Computed values

Calculations on the gas-phase reaction PH2(iBu) → PH3 + Me2C=CH2 with transition-state theory on ωB97M-V//PBE0-D3(BJ) (remark: not checked against measurements) yield a log10 of the high-pressure-limit rate constant in s⁻¹ at 200 °C of -19.4, a log10 of the high-pressure-limit rate constant in s⁻¹ at 300 °C of -13.6 and a log10 of the high-pressure-limit rate constant in s⁻¹ at 400 °C of -9.5. With transition-state theory on r2SCAN-D4//ωB97M-V, we obtain for the gas-phase reaction GeH3(nPr) → GeH4 + propene (remark: not checked against measurements) a log10 of the high-pressure-limit rate constant in s⁻¹ at 200 °C of -21.2, a log10 of the high-pressure-limit rate constant in s⁻¹ at 300 °C of -15.2 and a log10 of the high-pressure-limit rate constant in s⁻¹ at 400 °C of -10.9. Calculations on the gas-phase reaction TeH(OSiMe3) → Te + SiMe3(OH) with transition-state theory on r2SCAN-D4//PBE0-D3(BJ) (remark: not checked against measurements; the products need a change of spin) yield a log10 of the high-pressure-limit rate constant in s⁻¹ at 200 °C of -4.7, a log10 of the high-pressure-limit rate constant in s⁻¹ at 300 °C of -1.6 and a log10 of the high-pressure-limit rate constant in s⁻¹ at 400 °C of 0.6. With transition-state theory on ωB97M(2)//PBE0-D3(BJ), we obtain for the gas-phase reaction GaH2(SiMe3) → GaH + SiHMe3 (remark: not checked against measurements) a log10 of the high-pressure-limit rate constant in s⁻¹ at 200 °C of -3.5, a log10 of the high-pressure-limit rate constant in s⁻¹ at 300 °C of -0.7 and a log10 of the high-pressure-limit rate constant in s⁻¹ at 400 °C of 1.2.